Calculated properties

[r2SCAN+rVV10] Ta3SiS6 (0001) in P6_3/mcm: surface energy σ = 0.25 J/m^2
[DFT-r2SCAN] KCu2AsS3 (2-10) in P-1: surface energy σ = 0.31 J/m^2
[DFT-r2SCAN] ZrOs2 (10-12) in P6_3/mmc: surface energy σ = 2.74 J/m^2
[DFT-r2SCAN] Tm4As3Se in I4/mmm, (100) surface: surface energy σ = 0.74 J/m^2
[DFT-r2SCAN] Y2Pt3Cu (11-22) in P6_3/mmc: surface energy σ = 1.55 J/m^2
[DFT-r2SCAN] MgIr2Al (311) in Fm-3m: surface energy σ = 2.58 J/m^2
[DFT-r2SCAN] HfCoAs (101) in Pnma, treated as non-magnetic: surface energy σ = 1.83 J/m^2
[DFT-r2SCAN] Ni7PtSi8 (-111) in P-1, treated as non-magnetic: surface energy σ = 1.67 J/m^2
[DFT-r2SCAN] HfTiN2 in P4/mmm, (110) surface: surface energy σ = 1.56 J/m^2
[DFT-r2SCAN] ordered Sn0.75Ge0.25O2 (001) in Immm: surface energy σ = 1.21 J/m^2
[DFT-r2SCAN] SmBi3O6 in Pa-3, (110) surface: surface energy σ = 0.52 J/m^2
[r2SCAN+U+rVV10] MgW2O6 (100) in Pmn2_1: surface energy σ = 1.31 J/m^2
[DFT-r2SCAN] Zr11Os4 (110) in Fm-3m: surface energy σ = 1.93 J/m^2
[DFT-r2SCAN] Ni2Sn (10-10) in P6_3/mmc, treated as non-magnetic (remark: perhaps lowered by a distortion): surface energy σ = 1.31 J/m^2
[DFT-r2SCAN] Ca3MoO6 in R-3, (11-20) surface, another cut (remark: may be polar): surface energy σ = 1.81 J/m^2
[DFT-r2SCAN] Rb2Pb4O7 (-221) in P-1: surface energy σ = 0.50 J/m^2
[r2SCAN+rVV10] LiBC4N4 (100) in P-43m: surface energy σ = 0.34 J/m^2
[r2SCAN+rVV10] Au3(NO2)4(NO3)16As (110) in P-1: surface energy σ = 0.18 J/m^2
[DFT-r2SCAN] Mo3Ni in Pm-3n, (100) surface, no spin: surface energy σ = 3.04 J/m^2
[DFT-r2SCAN] Ba2Sc2O5 (110) in Pbam: surface energy σ = 0.83 J/m^2
[DFT-r2SCAN] Zr2CdN (10-11) in P6_3/mmc: surface energy σ = 1.74 J/m^2
[DFT-r2SCAN] CdIn2GeAs4 (110) in I-42m: surface energy σ = 0.58 J/m^2
[r2SCAN+U+rVV10] kagome-staircase Mn3V2O8 (130): surface energy σ = 0.94 J/m^2
[DFT-r2SCAN] AgGe3Te4 (111) in Pm: surface energy σ = 0.28 J/m^2
[DFT-r2SCAN] Ca3Cu2Al7 (10-10) in R-3m: surface energy σ = 1.07 J/m^2
[DFT-r2SCAN] TiNi2Rh (110) in P4/mmm: surface energy σ = 2.67 J/m^2
[DFT-r2SCAN] Mg2HfO4 in C2/m, (100) surface: surface energy σ = 0.82 J/m^2
[DFT-r2SCAN] Sr7W4O19 (100) in C2/m: surface energy σ = 0.70 J/m^2
[DFT-r2SCAN] W3Si4 (110) in I4/mmm: surface energy σ = 2.39 J/m^2
[DFT-r2SCAN] Hg5TeSe4 in I-4m2, (100) surface: surface energy σ = 0.18 J/m^2
[r2SCAN+rVV10] Y3Pd2Ag3 (11-20) in P-62m: surface energy σ = 1.39 J/m^2
[DFT-r2SCAN] NiIr8 (301) in I4/mmm, treated as non-magnetic: surface energy σ = 2.41 J/m^2